Computed values

short-circuited SrRuO3/BaTiO3/SrRuO3 (001) capacitor with a tetragonal P4mm film and SrO-terminated electrodes, 25 cation planes thick, ending in TiO2, cubic perovskite SrRuO3 strained to fit the film, abrupt single-domain model, planes counted from the interface that the polarization points away from / r2SCAN+rVV10 (remark: not checked against measurements) / mean cation Bader charge in cation plane 19: 2.30 e / mean cation Bader charge in cation plane 20: 1.56 e / mean cation Bader charge in cation plane 21: 2.30 e / mean cation Bader charge in cation plane 22: 1.56 e / mean cation Bader charge in cation plane 23: 2.30 e / mean cation Bader charge in cation plane 24: 1.56 e